formula	symmetry	system	method	remark	result
reaction Si2H6* → 2 SiH3* on Si-terminated IrSi(011) (axes b < a < c) precovered with 4.4 PF3 per nm²	-	lateral cell area: 1.57 nm²	harmonic transition-state theory on RPBE//rev-vdW-DF2	only an estimate, as no saddle converged; further bonds break past the saddle	decadic logarithm of the reactive sticking coefficient at 300 °C in the absence of blocking by the layer -25.5
α-Al2O3	R-3c	Zr on Al's site next to Zr on Al's site, charge +1, spin 1/2, about D3 symmetry, nucleus: O with 2 Al at 1.86 Å and 2 Zr at 2.16 Å, 2.16 Å from the atom with the most spin, mean of 3 alike	hybrid DFT (HSE06)	-	isotropic part of the ¹⁷O hyperfine tensor -6.90 MHz; anisotropic ¹⁷O hyperfine coupling constant b (A∥ = a + 2b) -5.19 MHz; e²qQ/h for ¹⁷O -2.97 MHz; η_EFG 0.61; site spin magnetisation (Voronoi-cell integration) 0.051 electrons; PAW-sphere s spin population of the atom 0.001 electrons
SiBrI3 adsorbed on Si-terminated ZrSi2(021) (axes c < a < b)	-	-	optB88-vdW//rev-vdW-DF2	the same calculation in rev-vdW-DF2 missed its lab check; an adsorbed state has a lower form, perhaps behind a barrier; some starts fell apart, so it may be short-lived	chemisorption or physisorption energy (negative if bound) -1.00 eV; ΔE_form (ref. HBr(g), SiH4(g), HI(g), H2(g)) -3.82 eV
amorphous InZnO_x (In/Zn = 1/2)	-	O atom (bonded to 3 In and 1 Zn; 3.22 Å from the defect) at interstitial H (charge -1; as H on metal; nearest metals In at 1.9 Å, Zn at 2.0 Å, In at 2.2 Å, In at 3.2 Å and In at 3.2 Å)	DFT (r2SCAN)	such values missed their lab check; a learned potential made the glass; usually not the lowest form at this charge	oxygen-17 quadrupolar coupling C_Q -1.55 MHz; quadrupolar asymmetry 0.85
gas-phase dissociative electron attachment e⁻ + P(NEt2)2(OH) → P(NEt2)2⁻ + OH	-	-	r2SCAN-D4//ωB97X-D3(BJ)	not checked against measurements	0 K thermochemical limit for the reaction 3.45 eV
SiH3I adsorbed on Sc/Si-terminated ScSi(010) (axes c < a < b)	-	-	optB88-vdW//rev-vdW-DF2	the same calculation in rev-vdW-DF2 missed its lab check on binding energies; a pose with a barely broken bond is lower; some starts fell apart, so it may be short-lived	G_ads (harmonic), 10 Pa, 200 °C -0.74 eV; G_ads (harmonic), 10 Pa, 300 °C -0.49 eV; G_ads (harmonic), 10 Pa, 400 °C -0.25 eV
interstitial N at the coincidence interface of Si-terminated CoSi2(111) with two sheets of graphene	-	one solute atom per 1.10 nm², matched at 3:7 surface cells, rotated by 10.9°, graphene strained by 0.1% and 0.1%	rev-vdW-DF2	not checked against measurements; an idealized interface, with no sites tried inside the graphene	segregation energy from its most stable form, which pushes one Co off its site into an interstice, in bulk CoSi2 (negative if bound) (most stable site) -1.14 eV
HfC	Fm-3m	under uniaxial tension along [110], all other stress components relaxed	DFT (r2SCAN)	-	stiffness of the softest long-wavelength acoustic mode at a tensile strain of 15% 40.1 GPa
alpha-quartz SiO2	-	V_O-C_Si complex, net magnetization 1 μB (q = +1), 0 μB (q = 0), metastable geometry for q = 0	HISS	one charge is never the lowest (negative U); one vibration describes it poorly; from an extrapolated curve; such barriers missed their lab check, and real ones can be far lower	Eb,p (classical, CC diagram, q = 0 before capture) 0.01 eV
H2* → 2 H* on I-precovered Mo(110) (6.2 I/nm²)	-	lateral cell area: 1.12 nm²	RPBE//rev-vdW-DF2	not checked against measurements	ΔE of reaction with adsorbates at infinite separation -0.99 eV
step HCOOH* → HCOO* + H* on hfac-precovered Ir(211) (1.6 hfac/nm²)	-	1.82 nm² cell, hfac: hexafluoroacetylacetonate	harmonic transition-state theory on RPBE//rev-vdW-DF2	any barrier to entering the layer is left out	decadic logarithm of the reactive sticking coefficient at 300 °C in the absence of blocking by the layer -0.4
rock-salt ZnO with 4 Be for Zn in 16 formula units	-	one quasi-random cell, stress-free	r2SCAN+rVV10	not checked against measurements; the rock-salt cell is probably only metastable; the rock-salt cell is far from its ideal form; functionals give different forms of the rock-salt cell	energy relative to 0.75 wurtzite ZnO + 0.25 wurtzite BeO 386.1 meV per formula unit
AlN	-	O_N, overall spin moment 1 μB when the defect charge is 0, 0 μB when it is -1	DFT (r2SCAN)	one charge is never the lowest (negative U); this method missed its lab check	acceptor ionization energy (0/−) 4.52 eV; acceptor level (0/−) below Ec 0.39 eV
monoclinic HfO2	P21/c	Ba on Hf's site next to F on O's site, charge -1, on the O site with 3 Hf at 2.04 to 2.14 Å	DFT (r2SCAN)	such values missed their lab check	initial-state EB(defective) − EB(pristine) for O 1s, averaged over 2 atoms 3.3 Å from the defect center -0.14 eV; initial-state O 1s core-level binding-energy shift relative to the perfect crystal (single atom 3.5 Å from the defect center, lower value of the 2 inequivalent sites at that distance) -0.22 eV; O 1s BE shift vs. defect-free bulk in the initial-state approximation (single atom 3.5 Å from the defect centre, higher-valued of 2 environments at this distance) -0.04 eV; initial-state O 1s core-level binding-energy shift relative to the perfect crystal (single atom 3.6 Å from the defect center, lower value of the 2 inequivalent sites at that distance) -0.52 eV; O 1s BE shift vs. defect-free bulk in the initial-state approximation (single atom 3.6 Å from the defect centre, higher-valued of 2 environments at this distance) -0.09 eV; ΔEB(O 1s) w.r.t. perfect bulk (initial-state approx., 1 atom, 4.7 Å from defect center) -0.67 eV
reaction Ru(dmbd)(CO)3* → Ru(CH3C(CH)C(CH2)CH3)(CO)3* + H* on Ru(10-15) precovered with 11.8 H per nm²	-	1.69 nm² cell, dmbd: 2,3-dimethylbutadiene	rev-vdW-DF2	-	C-H separation at the saddle point for the dissociating bond 1.59 Å; imaginary frequency of the transition state (magnitude, rigid slab) 768 cm-1; Bader charge on the adsorbate in the transition state (net) -1.30 e; zero-point energy correction to the forward activation energy -0.16 eV
Mo2N	I41/amd	Sc on Mo's site	RPBE on r2SCAN geometries	not checked against measurements; the host's order may not be its lowest; the perfect host can distort, which makes this less sure; may not be converged with the cell's size	heat of solution of scandium (references: bulk Sc and bulk Mo) -2.28 eV
WBr2F3 + HF → WBrF4 + HBr (gas-phase protonolysis)	-	-	ωB97X-D3(BJ)	-	bond length r(W–Br) (reactant 1, reacting bond) 2.37 Å; Mayer bond order of the first reactant's reacting tungsten–bromine bond 1.24; net charge on the W atom in reactant 1 by Hirshfeld partitioning 0.71 e; r(H-F) for the reacting bond of reactant 2 0.93 Å; Mayer bond order of the reacting H-F bond in the second reactant 0.97
hexagonal La2O3	P-3m1	Hf on La's site next to a vacancy of O, charge -2, spin 3/2, on the O site with 4 La at a mean 2.39 Å, about C3v symmetry, nucleus: La with 6 O at 2.39 to 2.97 Å, with the most spin, mean of 3 alike	r2SCAN on HSE06 geometries	hardly checked against measurements for such a metal; the ground state is unsure; the orbital term is left out, and may be large; the isotropic part lacks core polarization	isotropic hyperfine constant a_iso of ¹³⁹La 81.1 MHz; anisotropic ¹³⁹La hyperfine coupling constant b (A∥ = a + 2b) 5.93 MHz
Pca2₁ Hf0.5Zr0.5O2 with Ba on 3.12% and W on 3.12% of the cation sites	-	fully relaxed Hf15Zr15BaWO64 supercell, one special quasi-random structure	r2SCAN+rVV10	-	average Bader charge of Ba 1.54 e; average Bader charge of Hf 2.73 e; average Bader charge of Zr 2.69 e; average Bader charge of W 3.13 e; average Bader charge of O -1.34 e
amorphous GaZnO_x (Ga/Zn = 5/1)	-	Ga atom (bonded to 4 O; 3.86 Å from the defect) at interstitial H (charge -1; as H on metal; nearest metals Ga at 1.6 Å, Ga at 2.3 Å, Ga at 2.6 Å, Ga at 3.0 Å and Ga at 3.2 Å)	HSE06 on r2SCAN geometries	such values missed their lab check; a learned potential made the glass; usually not the lowest form at this charge	⁷¹Ga quadrupolar coupling constant C_Q 15.7 MHz
bare (0001) surface of β-Si3N4 in a reconstructed form	-	one impact of a neutral 25 eV Ar atom, normal incidence, impact parameters 1.78 Å to N (0.8 Å deep) and 0.46 Å to Si (1.9 Å deep), slab at 0 K, depth measured from the topmost host atom, positive inward	r2SCAN molecular dynamics	one trajectory, not a mean	potential energy gain after 171 fs 6.97 eV
single Ag atom adsorbed on 4H-SiC(0001) whose top-layer Si atoms each carry one H	-	-	rev-vdW-DF2	the same calculation in r2SCAN+rVV10 missed its lab check on metal adatoms	adatom adsorption energy E_ads (gas-phase atom as zero, negative if bound) -0.254 eV
C on O's site with added H near the interface of amorphous HfO2 on amorphous InGaZnO4	-	0.9 Å into the amorphous InGaZnO4 from interface 1	hybrid DFT (HSE06)	one site in one model; includes a wider rearrangement of the stack; an unsure charge correction; not checked against measurements	E_bind of H (isolated-atom reference, positive = stable against loss of the atom), same charge +4 with and without the atom 1.48 eV; E_bind of H (isolated-atom reference, positive = stable against loss of the atom), same charge +3 with and without the atom 3.47 eV; binding energy of H relative to a free H atom (positive if bound), Fermi level at the CBM of amorphous InGaZnO4 2.22 eV
aqueous reaction Si(NH2)(OH)2-NH2 + H2F3⁻ (Si–N scission, SiN_x cluster model)	-	1 M etchant, 3 more waters treated explicitly, associative channel	DLPNO-CCSD(T)/CBS//B3LYP-D4 plus ωB97M-V/SMD solvation	this method missed its lab check; the change with temperature is unreliable; ωB97M-V's Si-N barriers are far below those from measured etch rates	log10 of the Eyring rate constant per bond (s⁻¹) at 80 °C and 1 M etchant 7.2